Simulation summary

compound; space group; theory; cell volume per atom [Å³ per atom]
KIn3I4; #65; SevenNet-0 (machine-learned potential); 47